BaMg$_{2}$Si$_{2}$(100) slab (space group I4/mmm, no. 139), 13.8 Å thick film by MVS → workfunction 3.1 eV
La$_{3}$NPSb (space group P2$_{1}$/m, no. 11) by r²SCAN+SOC (remark: doubtful: it includes the strain energy of another functional's geometry) → ΔE$_{f}$ -1.6 eV/atom
MoNiRuW (space group Pmmm, no. 47), neutral W-on-Ni antisite, relative to the pure elements, supercell of 32 atoms by DFT (PBEsol) → ΔE$_{f}$ 1.7 eV
Fe2GeO5 (space group Cmcm) by DFT (PBEsol) → ΔE$_{f}$ -1.3 eV/atom
ordered Hf$_{0.5}$Ti$_{0.5}$GeO$_{4}$ (space group Pmmm, no. 47), N incorporated on the O sublattice (next to 2 Ge and 1 Ti), 1/32 substitution by hybrid DFT (HSE06) → a-axis lattice constant 2.972 Å, cell length b 6.449 Å, lattice parameter c 6.548 Å, average bond length at the dopant site (3 nearest neighbors) 2.018 Å, relative variation of the volume per atom 0.562 %
FeMnNiPd(11-20) slab (space group P3m1, no. 156), 6.4 Å thick film by hybrid DFT (HSE06) (remark: doubtful) → workfunction 4.0 eV
Ag$_{3}$Au$_{4}$Pd(100) slab (space group I4/mmm, no. 139), 10.1 Å thick film by DFT (r2SCAN) → surface formation energy 1.1 J/m²
GeHf$_{2}$Nb(110) slab (space group P4/mmm, no. 123), 7.4 Å thick film by MACE-MPA-0 (machine-learned potential) → surface formation energy 1.6 J/m²